DFT results

Within HSE06 on r2SCAN geometries, an O atom (bonded to 2 In and 2 Ga; 2.89 Å from the defect) at an O vacancy (charge +2; the missing O was bonded to 3 In and 1 Ga; nearest metals In at 2.3 Å, Ga at 2.4 Å, In at 2.5 Å, In at 3.2 Å and Ga at 3.5 Å) in amorphous In-Ga oxide (In:Ga = 2:1) (remark: such values missed their lab check; a learned potential made the glass) is found to have a quadrupole coupling C_Q of ¹⁷O of -5.93 MHz.
Within PBEsol ΔSCF on r2SCAN+rVV10 geometries, an O atom (in CH2O; bonded to C, and to 2 Pt of the surface) of the adsorbed product of the step OMe* → H2C=O* + H* (earlier: OMe is adsorbed alone) on clean Pt(111) (surface coverage 0.94 nm⁻²) (remark: not checked against measurements; the program warned about the relaxation's electronic state; the product may have lower forms) is found to have a core-level O 1s binding-energy shift (relative to O bonded to H and C in gaseous MeOH, after adding the adsorbate-free surface's work function) of -2.81 eV.
the aqueous [Te(C$_{4}$H$_{3}$O$_{6}$)(OH)$_{4}$]⁻ ion (octahedral, singlet, ligand bound by 2 alcohol O, protonated at carboxyl O; ligand, in any protonation state: L-tartrate) was studied in ωB97M-V/SMD//B3LYP-D4 with no outer waters, where its HOMO energy equals -9.678 eV, its LUMO energy (may be a diffuse state) equals -0.546 eV, its continuum solvation energy equals -300.0 kJ/mol and its dipole moment (about the center of mass) equals 16.71 D.
Within ωB97M-V/SMD//B3LYP-D4, the aqueous cleavage of the Si-O bond of Si(OH)3-OAs(OH)2 (a cluster model of arsenic-doped oxide) by two HF (3 further explicit waters, etchant at 1 mol/L, its parts already together, associative path) (remark: this method missed its lab check) is found to have an electronic energy of the product complex relative to the separated reactants of -69.5 kJ/mol.
Within ωB97M-V//ωB97X-D3(BJ), the gas-phase ion-pair formation e⁻ + MoF5(hmds) → MoF5⁻ + hmds⁺ (rearranged) + e⁻ (hmds: bis(trimethylsilyl)amido) (remark: not checked against measurements) is found to have a thermochemical threshold energy at 0 K of 4.53 eV.
Within DFT-r2SCAN, a Zn atom (bonded to 4 O; 3.33 Å from the defect) at interstitial H (charge -1; as a hydroxyl; nearest metals Zn at 2.4 Å, Zn at 2.5 Å, In at 2.7 Å, In at 3.0 Å and Zn at 3.1 Å) in non-crystalline In–Ga–Zn oxide with [In]:[Ga]:[Zn] = 5:1:3 (remark: not checked against measurements; a learned potential made the glass; it may ionize in a larger cell; metals trap two of the electrons, and in HSE06 such forms are almost never as stable as charge +1; without the cell's charged background, about 0.2 eV higher per unit of positive charge; with the core hole its sign may differ) is found to have an initial-state Zn 1s binding-energy shift (relative to its element's mean in the defect-free film) of -0.16 eV and an initial-state Zn 1s binding-energy shift (relative to the same atom without the defect) of 0.09 eV.
W replacing Zr (W$_{Zr}$) in zircon-type ZrSiO$_{4}$ was studied in DD-RSH-CAM, where its distance from the W atom to its nearest neighbour, O (charge +2) equals 1.97 Å, its displacement of the W atom from the lattice site (charge +2) equals 0.00 Å, its distance from the W atom to its nearest neighbour, O (charge +1) equals 2.07 Å, its displacement of the W atom from the lattice site (charge +1) equals 0.00 Å, its distance from the W atom to its nearest neighbour, O (charge 0) equals 2.06 Å and its displacement of the W atom from the lattice site (charge 0) equals 0.19 Å.
single Sc atom on Se-deficient freestanding monolayer 1T-HfSe$_{2}$, with a closest pair of Se atoms removed from the top and bottom surfaces (as adsorbed, periodic sheet model with 46 atoms) was studied in r2SCAN+rVV10 (remark: the spin state depends on the k-mesh), where its highest filled level relative to the vacuum (on the atom's side) equals -4.44 eV and its lowest empty level relative to the vacuum (on the atom's side) equals -4.34 eV.
Within LC-ωPBE-D3(BJ)/SMD//B3LYP-D4 with no outer waters and a literature proton hydration energy, the dissociation of aqueous [Ce(C$_{2}$O$_{4}$)(H$_{2}$O)$_{6}$]²⁺ into [Ce(C$_{2}$O$_{4}$)(OH)(H$_{2}$O)$_{5}$]⁺ and H⁺ (ligand, in any protonation state: oxalate) (remark: the same calculation in ωB97M-V/SMD missed its lab check; the method's mean absolute error on like measurements is 4.1 log units) is found to have a pKa at 25 °C of -2.0.
Within rev-vdW-DF2, Ta(NtBu)(NEt2)3 adsorbed on bare Al(111) (coverage 0.69 per nm², intact) (remark: the same calculation in r2SCAN+rVV10 missed its lab check; partly dissociated, with a bond stretched by over 18%) is found to have an adsorption energy (negative if bound) of -1.16 eV.
the O-decorated V_P near the In-terminated interface of Al$_{2}$O$_{3}$ on InP(001) (2.0 Å below interface 1 on the InP side, top Al$_{2}$O$_{3}$/cation-terminated InP(001) interface) was studied in DFT-HSE06 (remark: one site in one model), where its net spin moment (charge state +1) equals 0.00 μB, its length of the O atom's shortest bond, to In (charge state +1) equals 2.051 Å and its intrinsic atomic orbital (IAO) charge of the O atom (charge state +1) equals -0.82 e.
Within LAK on r2SCAN geometries, an O atom (bonded to 3 In and 1 Zn at 2.04 to 2.19 Å) in a-InZnO (In:Zn = 5:1) (quenched sample no. 4, free of defects) (remark: such values missed their lab check; a learned potential made the glass) is found to have a quadrupole coupling C_Q of ¹⁷O of 1.91 MHz.
Within r2SCAN+rVV10, an F atom (bonded to W; one of 3 alike) of intact adsorbed WF6 on hydroxylated monoclinic ZrO2(-111), with 4.5 bridging OH per nm² (coverage 0.75 per nm²) (remark: a bond of the surface opens) is found to have a bond length F-W of 1.85 Å and a height above the adsorbate-free surface's top heavy atom of 2.4 Å.
The reaction H2O(g) → O(surface) + H2(g) on bare Pd(111) following oxygen adsorption, 1.3 × 10¹⁴ cm⁻² O added (surface unit cell of 0.79 nm²) was studied in rev-vdW-DF2//r2SCAN+rVV10 (remark: r2SCAN+rVV10 missed its lab check; its electronic state is in doubt; r2SCAN+rVV10's magnetism here may be an artefact), where its mean reaction energy (from zero up to this coverage) equals 1.02 eV.
O_i point defect near the interface of a-Al$_{2}$O$_{3}$ on a-In$_{3}$GaZn$_{2}$O$_{8}$ (7.3 Å into the amorphous In3GaZn2O8 from interface 2, bonded to 1 In + 1 O + 1 Zn at charge +2, bonded to 2 In + 2 Zn at charge -2, Fermi level at the VBM of amorphous In3GaZn2O8, against O2 molecules) was studied in HISS (remark: one site in one model; not converged with the cell's size; not checked against measurements), where its formation energy (charge +2) equals -2.52 eV.
A surface O atom (bonded to 2 H and La; donating an H bond to O; 0.1 Å above the adsorbate-free surface's top heavy atom) beside intact adsorbed acetylacetone (enol) on hydroxylated hexagonal La$_{2}$O$_{3}$(0001) (10.0 OH/nm²) (surface coverage 0.83 nm⁻²) was studied in r2SCAN ΔSCF on r2SCAN+rVV10 geometries (remark: its lab check passed, but had no case like this; one of several forms of this termination; the surface is metastable, as it has a lower form; the substrate's O line converged slowly; at best metastable, as a reacted form is lower; a bond of the surface opens), where its initial-state part of the O 1s shift (relative to the substrate's own line) equals 2.69 eV.